DFT results

We ran DFT (r2SCAN) on an extra H atom in amorphous Ta36Si14N50 (in one cell, at the highest saddle of the easiest endless path, with nearby atoms Si 1.55, Ta 1.79, N 2.06 Å away) (remark: a learned potential made the glass) and found that its Bader charge of H is -0.72 e, its rough partial volume of H is 2.1 Å³ and its largest displacement of a host atom (one of Si) is 0.26 Å.
When tetragonal (P42/nmc) HfO2 with Zr on 25% of the cation sites, with the dopants filling adjacent cation planes in turn, normal to the polar phase's a axis (stress-free, Hf24Zr8O64 cell) is calculated with r²SCAN+rVV10, the mean Bader charge of Zr is 2.70 e, the mean Bader charge of Hf is 2.74 e and the mean Bader charge of O is -1.36 e.
We ran rev-vdW-DF2 on the decomposition of surface-bound CHCHCHCHCHO to surface-bound CHCCHCHCHO and hydrogen adatom on Mo(110) (remark: this method missed its lab check) and found that its activation barrier from the adsorbed reactant is 0.35 eV.
We ran ωB97M-V//ωB97X-D3(BJ) on the gas-phase dissociation cod → C8H11 (SMILES [CH]1/C=C\CC/C=C\C1) + H (parent molecule: 1,5-cyclooctadiene) (remark: not checked against measurements) and found that its bond dissociation energy at 0 K is 3.61 eV.
When an MFM capacitor at V = 0 (film: Pca21 Hf0.5Zr0.5O2 (001), both electrodes: W (110)) (8-cation-layer monodomain film, cation-ordered, sharp interfaces, bcc W electrodes strained to the film lattice, 1/2 excess F per terminal cation at the top interface, P referenced to cubic fluorite and directed toward the top electrode) is calculated with PBEsol on r²SCAN+rVV10 geometries (remark: not checked against measurements), the out-of-plane electric field in the film (negative if it opposes the polarization) is 1.3 MV/cm.
When a Si atom (bonded to 3 Cl and Si, and to O and Ru of the surface) of intact adsorbed Si2Cl6 on O(2×2)/Ru(0001) surface with hcp-site O at 1/4 ML coverage (adsorbed at a surface density of 0.99 × 10¹⁴ per cm²) is calculated with r²SCAN ΔSCF on r²SCAN+rVV10 geometries (remark: not checked against measurements; at best metastable, as a reacted form is lower), the core-level Si 2p3/2 binding-energy shift (relative to Si bonded to 3 Cl and Si in gaseous Si2Cl6, after adding the adsorbate-free surface's work function) is -2.58 eV, the initial-state part of the Si 2p3/2 shift (relative to Si bonded to 3 Cl and Si in gaseous Si2Cl6, after adding the adsorbate-free surface's work function) is 0.08 eV and the final-state (screening) part of the Si 2p3/2 shift (relative to Si bonded to 3 Cl and Si in gaseous Si2Cl6, after adding the adsorbate-free surface's work function) is -2.66 eV.
When an isolated Zn⁰–As⁰ atom pair (lowest-energy electronic solution found, vs. two non-interacting atoms) is calculated with scalar-relativistic PBE0 (remark: not checked against measurements), the interaction energy (1.2 Å apart) is 40.43 eV, the interaction energy (1.3 Å apart) is 25.89 eV, the interaction energy (1.4 Å apart) is 16.58 eV, the interaction energy (1.5 Å apart) is 10.52 eV, the interaction energy (1.6 Å apart) is 6.535 eV and the interaction energy (1.8 Å apart) is 2.246 eV.
We ran r²SCAN+rVV10 on h-BN-like Al0.67Sc0.33N with 8.33% Y substitution on the cation sublattice, layers constrained to be planar (lattice-matched in plane to wurtzite (0001), biaxially strained by +3%, one SQS supercell (Al28Sc16Y4N48)) (remark: not checked against measurements) and found that its energy relative to the wurtzite film is 76.5 meV per formula unit.
We ran hybrid DFT (HSE06) on a peroxide defect (q = +2) formed by hole self-trapping in amorphous Ga-Zn oxide with Ga:Zn = 5:1 (on atoms within a few Å of an O site at the VBM, initially bonded to Ga (1.83 Å), Ga (1.84 Å) and Zn (2.01 Å), E_F at the CBM, relative to the defect-free film) (remark: a learned potential made the glass; not checked against measurements, and a related check on crystals missed; one site in one model) and found that its formation energy (charge +2) is 5.31 eV.
When an isolated Co⁰–Ir⁰ atom pair (lowest-energy electronic solution found, vs. two non-interacting atoms) is calculated with scalar-relativistic MP2 (remark: not checked against measurements; lacks spin-orbit coupling, which matters here; less sure, as one determinant describes the pair poorly), the interaction energy (1.8 Å apart) is -1.407 eV.
When the reaction [C6H4N3]* + RuO4 → [C6H4N3]O2RuO2* at a full inhibitor layer of benzotriazole (bound by benzotriazole + OH* → C6H4N3* + H2O; 2.1 per nm²), less one molecule per cell, on amorphous SiO2 with 4.1 OH per nm² (1.45 nm² cell, gas at 10 Pa) is calculated with transition-state theory on r²SCAN+rVV10 (remark: not checked against measurements; a higher saddle may lie on the way; an unconfirmed saddle; one patch of a glass that a learned potential made; the product can fall back, so it assumes a further step that takes 1 s; the reference layer relaxed to a lower form; the slab has a lower form; with estimated vibrations), the log10 of the net rate per site in s⁻¹, ignoring competing reactions (150 °C) is -3.7, the log10 of the net rate per site in s⁻¹, ignoring competing reactions (250 °C) is -4.6 and the log10 of the net rate per site in s⁻¹, ignoring competing reactions (350 °C) is -5.7.
When B in place of one N atom 2.4 Å below the N-terminated ε-TaN(10-11) surface is calculated with rev-vdW-DF2, the height of B above the clean surface's top atoms is -2.27 Å, the displacement of B from the lattice site is 0.12 Å, the distance from B to the nearest Ta is 2.06 Å, the Bader charge of B is -1.22 e and the largest displacement of a host atom is 0.12 Å.
We ran DFT (r2SCAN) on an O atom (bonded to 1 In, 1 Ga and 1 Zn at 1.84 to 2.14 Å) in amorphous InGaZnO4 of low density (4.75 g/cm³) (defect-free, quenched sample 1) (remark: such values missed their lab check; a learned potential made the glass) and found that its quadrupole coupling C_Q of ¹⁷O is 4.14 MHz and its field-gradient asymmetry η is 0.18.
When interstitial H near the interface of pseudomorphic Ge on Si(001) (2.7 Å into the Si from interface 1, bonded to 1 Ge + 1 Si at charge +1, bonded to 1 Si at charge -1, Fermi level at the VBM of Ge, against H2 molecules) is calculated with HISS (remark: one site in one model; its depth differs with its charge; not checked against measurements), the formation energy (charge +1) is 1.67 eV.
We ran r²SCAN-D4//ωB97X-D3(BJ) on the gas-phase dissociative ionization e⁻ + MeSO3H → CH3SO3⁺ (rearranged) + H + 2 e⁻ (parent molecule: methanesulfonic acid) (remark: not checked against measurements) and found that its thermochemical threshold energy at 0 K is 13.02 eV.
We ran vdW-DF2 on AlEt3 adsorbed on bare NiSi(010), in the setting Pnma, whose b is the shortest axis (coverage 0.89 per nm², reacted: split into AlC4H10 (on Ni) and C2H5 (on Si), 1 Al-C bond opened) (remark: not checked against measurements; the thin slab distorts; counts from the monomer, though the vapour can be largely dimers; the surface is metastable, as it has a lower form; other products may be lower) and found that its reactive adsorption energy from the gas (negative if exothermic) is -1.58 eV.
When a surface Al atom (bonded to 3 N, and to O of the adsorbate; level with the adsorbate-free surface's top heavy atom) beside intact adsorbed acetic acid on bare AlN(10-10) (coverage 1.08 per nm²) is calculated with r²SCAN on r²SCAN+rVV10 geometries (remark: at best metastable, as a reacted form is lower), the Bader charge of Al (ground state) is 2.42 e and the Bader charge of Al (with the core hole, counting its charge) is 2.73 e.
When one Ar atom in a-Al2O3 (transition-state structure in one cell's limiting constriction, whose centre lies 2.03 Å from the nearest atom of the undistorted network, shortest contact 2.37 Å from guest Ar to host Al) is calculated with r²SCAN+rVV10 (remark: a learned potential made the glass; bonds of the glass change; the gas only turns or shifts at the saddle), the harmonic wavenumber of the guest with the glass held still (highest mode) is 320 cm-1 and the harmonic wavenumber of the guest with the glass held still (2nd highest mode) is 220 cm-1.
We ran rev-vdW-DF2//r²SCAN+rVV10 on the reaction Hf* + F* + Ga(NMe2)3(g) → Hf(NMe2)* + GaF(NMe2)2(g) at a top Hf atom (originally bonded to 5 F and 1 O) on amorphous HfO2 with 6.7 F per nm² (1.19 nm² cell) (remark: not checked against measurements; one patch of a glass that a learned potential made; the surface is metastable, as it has a lower form) and found that its reaction energy of the ligand's uptake is 0.06 eV.
When the decomposition of surface-bound CHNH2 to surface-bound CHNH and hydrogen adatom on Ni(111) is calculated with RPBE//rev-vdW-DF2, the activation barrier from the adsorbed reactant is 0.98 eV.
When HF-mediated Si–N bond cleavage in the Si(NHSiH3)2(OH)-NHSiH3 cluster model of SiN_x in water (microsolvated by 3 extra waters, 1 mol/L etchant, associative route, not the most favorable path found) is calculated with PBE0-D3(BJ)/SMD//B3LYP-D4 (remark: this method missed its lab check; ωB97M-V's Si-N barriers are far below those from measured etch rates), the Gibbs energy barrier at 25 °C (largest rise from the reactants or any minimum reached first) is 58.4 kJ/mol.
We ran RPBE//rev-vdW-DF2 on MoF3* on the Mo/N-terminated β-Mo2N(001) surface (remark: the same calculation in rev-vdW-DF2 missed its lab check) and found that its adsorption energy (negative if bound) is -3.32 eV and its formation energy (against Mo(s), HF(g) and H2(g)) is -2.37 eV.
When a 5-layer stack of GaSe in AbbA BccB CaaC AbbA BccB stacking (stacking listed bottom to top, anions in uppercase) is calculated with rev-vdW-DF2 with spin-orbit coupling (remark: not checked against measurements), the mean electrostatic potential at layer 2's atoms minus layer 1's (from the bottom) is -11.9 mV, the mean electrostatic potential at layer 3's atoms minus layer 2's (from the bottom) is -21.9 mV, the mean electrostatic potential at layer 4's atoms minus layer 3's (from the bottom) is -24.7 mV and the mean electrostatic potential at layer 5's atoms minus layer 4's (from the bottom) is -36.1 mV.
When the surface reaction IrCl(CO)3(ads) + O(ads) → IrCl(CO)2(ads) + CO2(ads) on Ir(111) is calculated with harmonic transition-state theory on r²SCAN+rVV10//rev-vdW-DF2 (remark: the same calculation in rev-vdW-DF2 missed its lab check on barriers; the saddle is only one stage's, and another may be higher; DFT didn't follow the whole path), the log10 of the forward rate constant in s⁻¹ (200 °C, per site at unit coverages) is -1.0, the log10 of the forward rate constant in s⁻¹ (300 °C, per site at unit coverages) is 1.4, the log10 of the forward rate constant in s⁻¹ (400 °C, per site at unit coverages) is 3.1 and the log10 of the backward rate constant in s⁻¹ (300 °C, per site at unit coverages) is 2.9.